TlInTe [R-3m]; r2SCAN+rVV10; calculated Eg 0.00 eV
trigonal SrAlGeH [P3m1], temperature: 300, bands: hse06, carriers: holes, doping: 19; AMSET without the carriers' screening of phonons (r2SCAN's bands fitted to HSE06's, with spin-orbit coupling); AMSET hole drift mobility at T = 300 K 95 cm2/V·s; hole mobility μh at 300 K along the second-highest-mobility axis (AMSET) 118 cm2/V·s; fraction of hole scattering due to polar phonons in the pure crystal at 300 K 92 %; inverse hole lifetime due to polar phonons in the impurity-free crystal at 300 K 33.0 per ps; hole mobility at p = 10¹⁹ cm⁻³ and 300 K (AMSET) 57 cm2/V·s; σ (p = 10¹⁹ cm⁻³, 300 K, AMSET) 91 S/cm